Simulation summary

formula & case & theory & remark & ¹⁷O QCC (C_Q) [MHz] \\
\hline
melt-quenched amorphous InGaZnO4 (quench rate 270 K/ps) & O atom (bonded to 2 In and 1 Ga; 3.01 Å from the defect) at interstitial H (charge +1; as a hydroxyl; nearest metals Zn at 2.6 Å, Ga at 2.7 Å, In at 2.7 Å, Zn at 2.7 Å and Zn at 2.8 Å) & HSE06 on r²SCAN geometries & such values missed their lab check; a learned potential made the glass & 5.95 \\